Calculated properties

r2SCAN run on Cu4Mn5F18 (space group C2) finished: largest atomic moment = 4.11 μB, magnetisation = 0.18 T, lead of parallel spins over the best other order = -60 meV per magnetic atom
r2SCAN+U run on Cs3NiCl5 (space group P6_3/mcm) (remark: the magnetic order is undecided) finished: largest atomic moment = 1.71 μB, magnetisation = 0.08 T, lead of parallel spins over the best other order = 0.0 meV per magnetic atom
r2SCAN+U run on Ag2CoCl4 (space group I-42m) (remark: the magnetic order is undecided) finished: largest atomic moment = 2.59 μB, magnetisation = 0.18 T, lead of parallel spins over the best other order = 0.0 meV per magnetic atom
r2SCAN+U run on Sr3Ti2Tc2O11 (space group Cmm2) finished: largest atomic moment = 1.44 μB, magnetisation = 0.00 T, lead of parallel spins over the best other order = -431 meV per magnetic atom
r2SCAN+U run on Mo2ClF5 (space group I-4m2) finished: largest atomic moment = 1.72 μB, magnetisation = 0.00 T, lead of parallel spins over the best other order = -25.8 meV per magnetic atom
r2SCAN+U run on TlCoF4 (space group P4/nmm) finished: largest atomic moment = 3.08 μB, magnetisation = 0.00 T, lead of parallel spins over the best other order = -136 meV per magnetic atom
r2SCAN+U run on CuMnTeO6 (space group C2) finished: largest atomic moment = 2.56 μB, magnetisation = 0.24 T, lead of parallel spins over the best other order = -17 meV per magnetic atom
r2SCAN+U+rVV10 run on vanadium(IV) fluoride (space group I4_1md) finished: largest atomic moment = 0.75 μB, magnetisation = 0.19 T, lead of parallel spins over the best other order = 3 meV per magnetic atom
r2SCAN run on Ba2FeF6 (space group I4/mmm) finished: largest atomic moment = 3.32 μB, magnetisation = 0.00 T, lead of parallel spins over the best other order = -51 meV per magnetic atom [experiment: ordered moment 3.46 μB (for Fe, 4.2 K)]
r2SCAN run on NaRuWO6 (space group F-43m) finished: largest atomic moment = 1.10 μB, magnetisation = 0.00 T, size of the spin polarisation at Fermi level = 0.0 %, lead of parallel spins over the best other order = -172 meV per magnetic atom
HSE06 run on NaCrH4 (space group P2_1) finished: largest atomic moment = 2.16 μB, magnetisation = 0.00 T, lead of parallel spins over the best other order = -100 meV per magnetic atom
r2SCAN run on V2Mn4AlAs (space group P4/mmm) finished: largest atomic moment = 3.50 μB, magnetisation = 0.99 T, size of the spin polarisation at Fermi level = 6 %
r2SCAN+U run on Ra2TiReO6 (space group Cmm2) finished: largest atomic moment = 1.18 μB, magnetisation = 0.00 T, lead of parallel spins over the best other order = -373.7 meV per magnetic atom
r2SCAN run on Sr2MnSbO6 (space group I4/m) finished: largest atomic moment = 3.25 μB, magnetisation = 0.37 T, lead of parallel spins over the best other order = 7 meV per magnetic atom
PBE run on Na3GdCl6 (space group R-3) finished: largest atomic moment = 6.88 μB, magnetisation = 0.29 T, lead of parallel spins over the best other order = 0.0 meV per magnetic atom
PBE run on USbAs (space group P4/nmm) finished: largest atomic moment = 1.78 μB, magnetisation = 0.00 T, size of the spin polarisation at Fermi level = 0.0 %, lead of parallel spins over the best other order = -5 meV per magnetic atom